Simulation summary

Task: estimate the HSE06+D3 result for hcp yttrium (space group P6$_3$/mmc, hexagonal).
Answer: Y spin moment 0.41 μ_B